Simulation summary

HSE06 hybrid DFT gives an O-vacancy defect in an electrode/orthorhombic Hf<sub>0.5</sub>Zr<sub>0.5</sub>O<sub>2</sub>/electrode sandwich (both electrodes TiN(111), extra O: 5.6 atoms nm⁻²) (3.9 Å from the electrode's outer plane at interface 1, in the orthorhombic Hf0.5Zr0.5O2, at a site bonded to 2 Hf + 1 Zr, 6.3×10¹³ per cm²) (remark: one site in one model; includes a false magnetism of the electrode; not checked against measurements) an E^f at E<sub>F</sub> of the metal electrode, vs. O<sub>2</sub> molecules of 5.87 eV, an oxygen scavenging energy of this site, with the O ending as an interstitial in the electrode interior (negative = favorable) of 6.95 eV, an O scavenging energy, site to pre-existing electrode N vacancy (negative if favorable) of 1.42 eV and an energy to move O from this site to the nearer interface (negative if favorable) of 1.47 eV. r2SCAN meta-GGA predicts that Y on Hf's site in a stack of monoclinic HfO<sub>2</sub>(010) between TiN(001) electrodes (2.8 Å from the electrode's outer plane at interface 1, at a site bonded to 7 O, 9.4×10¹³ per cm²) (remark: one site in one model; not checked against measurements) has a formation energy at the electrode's Fermi level (against hcp Y and hcp Hf) of -1.00 eV. LAK gives interstitial C in a stack of amorphous HfO2 between Ru(0001) electrodes (1.0 Å from the electrode's outer plane at interface 1, 10.5×10¹³ per cm²) (remark: one site in one model; not checked against measurements) a formation energy at the electrode's Fermi level (against graphite) of 0.45 eV. HSE06 hybrid DFT gives interstitial N in a stack of amorphous SiO2 between W(110) electrodes with 1.8 more O per nm² (1.3 Å from the electrode's outer plane at interface 1, 8.8×10¹³ per cm²) (remark: one site in one model; not checked against measurements) an E^f at E<sub>F</sub> of the metal electrode, vs. N<sub>2</sub> molecules of -1.56 eV. LAK predicts that a vacancy on an O site in a stack of m-HfO<sub>2</sub>(010) with Pt(111) electrodes on both sides (2.1 Å from the electrode's outer plane at interface 2, at a site bonded to 3 Hf + 1 Pt, 9.4×10¹³ per cm²) (remark: one site in one model; run without spin; not checked against measurements) has an E^f at E<sub>F</sub> of the metal electrode, vs. O<sub>2</sub> molecules of 2.57 eV, an oxygen scavenging energy of this site, with the O ending as an interstitial in the electrode interior (negative = favorable) of 3.83 eV and an energy to move O from this site to the nearer interface (negative if favorable) of 0.08 eV. LAK gives C on O's site in a stack of monoclinic HfO2(001) between TaN(001) electrodes (2.2 Å from the electrode's outer plane at interface 1, at a site bonded to 2 Hf + 1 Ta, 7.5×10¹³ per cm²) (remark: one site in one model; not checked against measurements) a formation energy at the electrode Fermi level, referenced to graphite and molecular O<sub>2</sub> of 5.11 eV. r2SCAN meta-GGA predicts that F_O point defect in a-Al<sub>2</sub>O<sub>3</sub> sandwiched by Pt(111) contacts (2.5 Å from the electrode's outer plane at interface 1, at a site bonded to 2 Al + 1 Pt, 9.9×10¹³ per cm²) (remark: one site in one model; not checked against measurements) has an E^f at E<sub>F</sub> of the metal electrode, vs. F<sub>2</sub> and O<sub>2</sub> molecules of -1.00 eV. HSE06 hybrid DFT predicts that interstitial H in a stack of monoclinic HfO2(001) between TaC(001) electrodes (3.8 Å inside the electrode from interface 2, 7.5×10¹³ per cm²) (remark: one site in one model; not checked against measurements) has an E^f at E<sub>F</sub> of the metal electrode, vs. H<sub>2</sub> molecules of 1.79 eV. DFT (PBEsol) gives F_O point defect in a-ZrO<sub>2</sub> sandwiched by Pt(111) contacts (2.4 Å from the electrode's outer plane at interface 1, at a site bonded to 1 Pt + 3 Zr, 9.9×10¹³ per cm²) (remark: one site in one model; includes a wider rearrangement of the stack; not checked against measurements) an E^f at E<sub>F</sub> of the metal electrode, vs. F<sub>2</sub> and O<sub>2</sub> molecules of -0.87 eV. r2SCAN meta-GGA gives interstitial-type N defect in an electrode/dielectric/electrode stack of Ru(0001) and amorphous Al<sub>2</sub>O<sub>3</sub> (1.1 Å from the electrode's outer plane at interface 1, 10.5×10¹³ per cm²) (remark: one site in one model; not checked against measurements) an E^f at E<sub>F</sub> of the metal electrode, vs. N<sub>2</sub> molecules of -1.03 eV. HSE06 hybrid DFT predicts that Y on Si's site in a stack of amorphous SiO2 between Mo(110) electrodes with 1.8 more O per nm² (3.9 Å from the electrode's outer plane at interface 1, in the amorphous SiO2, at a site bonded to 4 O, 8.9×10¹³ per cm²) (remark: one site in one model; the defect moves or rebonds away from this site; includes a wider rearrangement of the stack; a hybrid's energy for a metal is a doubtful reference; not checked against measurements) has a formation energy at the electrode's Fermi level (against hcp Y and Si) of -3.97 eV. DFT (PBEsol) predicts that interstitial H in a stack of monoclinic ZrO2(010) between TiN(001) electrodes with 5.5 more O per nm² (3.3 Å inside the electrode from interface 1, 9.2×10¹³ per cm²) (remark: one site in one model; only metastable here; not checked against measurements) has an E^f at E<sub>F</sub> of the metal electrode, vs. H<sub>2</sub> molecules of 1.94 eV.